Calculated properties

With HSE06-D3(BJ)//r2SCAN+rVV10, we obtain for the reaction RuO2(OH)(μ-O)* + H2 → RuHO(OH)2(μ-O)* on methylated amorphous SiO2 (a model of SiOCH), with 2.8 Si-CH3 and 1.4 OH per nm², carrying the product of C-H* + RuO4 → C-(RuO4·H)* (1.45 nm² cell) (remark: not checked against measurements; one patch of a glass that a learned potential made; the slab may have a lower form) an Ea from the adsorbed state of 1.24 eV, an energy of the transition state with respect to the separated reactants of 1.15 eV and a reaction energy from the separated reactants to the adsorbed products of -1.02 eV.

With HSE06-D3(BJ)//r2SCAN+rVV10, we obtain for the etch step (*Si)GeH2Cl + HCl(g) → *SiH + GeH2Cl2(g) (HCl breaking the last Ge-Si back bond) on Si(111) with a monolayer of H (one on each outermost Si atom) (1.15 nm² cell) (remark: r2SCAN+rVV10 missed its lab check on barriers) an energy barrier from the adsorbed reactants to the transition state of 1.93 eV, an energy of the transition state with respect to the infinitely separated reactants of 1.64 eV and an activation energy of the reverse reaction starting from the adsorbed products of 1.93 eV.